Computed values

compound, method, remark, result
"CoSi/Si(110) Schottky junction, with interfacial Ag", r2SCAN with HSE06 band edges, this method failed its lab check, electron barrier 0.64 eV; hole barrier 0.48 eV
"NiSi2 on Si(110), with segregated In", DFT (r2SCAN), -, interface energy 0.94 J/m²
PdSb on 6H-SiC(0001), DFT (r2SCAN), -, interface energy 1.52 J/m²
Ti2AlN(0001)/BaAl2O4(0001) stack, r2SCAN+rVV10, this method failed a lab check: work of separation, work of separation 2.35 J/m²
"MgS0.1875Se0.8125/InAs0.25P0.75, coherently strained to (110)-oriented InAs0.25P0.75", HSE06 + spin-orbit coupling, this method failed a lab check: barrier for electrons, electron barrier from the first layer into the second -0.876 eV
"largely disordered Re3Y/a-Al2O3 stack, with 2 interfacial O atoms per nm²", DFT (r2SCAN), a learned potential made the glass, work function of the parted electrode 3.170 eV; unrelaxed work of separation 3.856 J/m²
In0.25Al0.3125Ga0.4375N/Al0.5Ga0.5N on GaN(0001), HSE06 + spin-orbit coupling, -, electron barrier from the first layer into the second 0.899 eV; calculated first layer's gap 2.904 eV; calculated second layer's gap 4.121 eV
Nb3Sn(110) deposited on rhombohedral LaAlO3(11-20), r2SCAN+rVV10 with HSE06 band edges, this method failed a lab check: a barrier's change between two metals on one substrate, electron barrier 1.02 eV; hole barrier 4.23 eV
Fm-3m CoSi2(110) on Ia-3 Lu2O3(110), r2SCAN+rVV10, -, shortest distance across 1.68 Å; interface dipole 2.44 eV
TaB2/In2AsP(110) Schottky junction, DFT (r2SCAN), -, interface energy 1.11 J/m²
"amorphous SiO2/largely crystalline HfO2 with an oxide layer of 3.6×10¹⁴ cations/cm², of which 50% are Nd and 50% are U", r2SCAN with HSE06's opening, a learned potential made the glass; this method failed its lab check; 4f levels left out, calculated slab gap 2.939 eV
YCu2 on O-terminated diamond(001), DFT (r2SCAN), -, interface energy -5.03 J/m²
film of Zn(0001) on TiO2(001) (anatase structure), r2SCAN+rVV10, this method failed a lab check: a work of adhesion's change between two substrates, work of separation 0.62 J/m²; work of adhesion (at most twice the metal's surface energy) 0.62 J/m²; contact angle 86 degrees
film of Ni(111) on SrO-ended SrTiO3(001) (cubic perovskite structure), r2SCAN+rVV10 with HSE06 band edges, -, electron barrier 0.95 eV
RuAl/AlP(110) Schottky junction, r2SCAN with HSE06 band edges, this method failed a lab check: a barrier's change between two contacts on one III–V crystal; this method failed a lab check: a barrier's change between two nitrides or other such compounds on Si or Ge, electron barrier 0.90 eV; hole barrier 1.36 eV
"ZnS0.9375Te0.0625/Ge, coherently strained to (110)-oriented AlAs0.25P0.75", HSE06 + spin-orbit coupling, this method failed a lab check: barrier for electrons, electron barrier from the first layer into the second -0.246 eV
"F-43m InAs(110) on I-42d AgAlTe2(110), fit 2", r2SCAN+rVV10, -, work of separation 0.48 J/m²; shortest distance across 2.45 Å; interface dipole -0.03 eV
Pd(001) on Si2N2O(010) (sinoite structure), r2SCAN+rVV10, -, spacing 1.60 Å
BAs(111)B/HfSiO4(100) stack, r2SCAN+rVV10 with HSE06 band edges, -, valence offset (film less substrate) 5.08 eV; conduction offset (film less substrate) -0.46 eV
"PbTiO3/AgSbO3, coherently strained to (001)-oriented SrTiO3", a dielectric-dependent hybrid + spin-orbit coupling, -, hole barrier from the first layer into the second 0.506 eV; calculated first layer's gap 2.410 eV; calculated second layer's gap 0.999 eV
Er5Si3/AlN(0001) Schottky junction, DFT (r2SCAN), -, interface energy 1.53 J/m²
film of Al3Sc(111) on TiO2(001) (anatase structure), r2SCAN+rVV10, -, spacing 1.63 Å
film of Sb(0001) on Mo-ended SrMoO3(001) (cubic perovskite structure), r2SCAN+rVV10, -, work of separation 0.87 J/m²; contact angle 0 degrees; spacing 2.46 Å
GaP0.5Sb0.5/InAs0.1875P0.8125 on InP(110), HSE06 + spin-orbit coupling, -, electron barrier from the first layer into the second -0.344 eV; hole barrier from the first layer into the second 0.587 eV; calculated first layer's gap 0.937 eV; calculated second layer's gap 1.180 eV
CaIr/a-Al2O3 stack, DFT (r2SCAN), a learned potential made the glass, work function of the parted electrode 2.653 eV; unrelaxed work of separation 2.095 J/m²
TbAs(100)/ZnGa2O4(100) stack, r2SCAN+rVV10, this method failed a lab check: work of separation, work of separation 1.89 J/m²
Hf5Al3N(10-11)/YH2(111) stack, r2SCAN+rVV10, -, work of separation 1.77 J/m²; shortest distance across 2.01 Å; contact potential 0.56 eV
P21/m NbSe3(001) on R3m BaTiO3(11-20), r2SCAN+rVV10 with HSE06 band edges, this method failed a lab check: a barrier's change between two metals on one substrate, electron barrier 0.85 eV; hole barrier 2.82 eV
RbI(110)/RbLaS2(10-14) stack, r2SCAN+rVV10 with HSE06 band edges, -, valence offset (film less substrate) -0.67 eV; conduction offset (film less substrate) 0.51 eV
AuSn4(001)/trigonal La2O3(0001) stack, r2SCAN+rVV10, this method failed a lab check: work of separation, work of separation 0.62 J/m²
film of Re(0001) on SrO-ended SrTiO3(001) (cubic perovskite structure), r2SCAN+rVV10, the interface didn't stay intact; this method failed a lab check: a work of adhesion's change between two substrates, work of separation 1.11 J/m²; work of adhesion (at most twice the metal's surface energy) 1.11 J/m²; contact angle 131 degrees
InGaN2(100) [wurtzite (11-20)]/MgB7(001) stack, r2SCAN+rVV10 with HSE06 band edges, -, valence offset (film less substrate) -1.03 eV; conduction offset (film less substrate) -1.59 eV